Formula; Symmetry; System; Theory; Remark; E_sol(Si) vs. bulk Si [eV]
IrO₂; No. 136; silicon interstitial (Siᵢ); optB86b-vdW on r²SCAN geometries; not checked against measurements; 0.92